DFT results

tetragonal CH14CoN11O7 [I41md] by r2SCAN + spin-orbit coupling → band gap Eg including spin-orbit coupling (r2SCAN) 2.24 eV
trigonal SnGeSiO6 [P312] by r2SCAN + spin-orbit coupling → band gap Eg including spin-orbit coupling (r2SCAN) 3.07 eV
trigonal RbNaPH [P3m1] by r2SCAN + spin-orbit coupling → band gap Eg including spin-orbit coupling (r2SCAN) 1.55 eV
monoclinic Na2CeMgS4 [P2/m] by r2SCAN + spin-orbit coupling → band gap Eg including spin-orbit coupling (r2SCAN) 1.22 eV
tetragonal Li2HgSiTe4 [I-42m] by r2SCAN + spin-orbit coupling → band gap Eg including spin-orbit coupling (r2SCAN) 0.96 eV
rhombohedral Y4Ti3SnO14 [R-3m] by r2SCAN + spin-orbit coupling → band gap Eg including spin-orbit coupling (r2SCAN) 3.50 eV
CsAtF [I4/mmm] by r2SCAN + spin-orbit coupling → band gap Eg including spin-orbit coupling (r2SCAN) 1.09 eV
cubic Cs4SrCd3F12 [Im-3m] by r2SCAN + spin-orbit coupling → band gap Eg including spin-orbit coupling (r2SCAN) 4.78 eV
monoclinic PNH2F2 [P21/c] by r2SCAN + spin-orbit coupling → band gap Eg including spin-orbit coupling (r2SCAN) 4.81 eV
Ag3BeF5 [I4/mcm] by r2SCAN + spin-orbit coupling → band gap Eg including spin-orbit coupling (r2SCAN) 1.17 eV
tetragonal RbCaICl2 [P4/mmm] by r2SCAN + spin-orbit coupling → band gap Eg including spin-orbit coupling (r2SCAN) 4.96 eV
orthorhombic yttrium(III) telluride (Y2Te3) [Fddd] by r2SCAN + spin-orbit coupling → band gap Eg including spin-orbit coupling (r2SCAN) 0.60 eV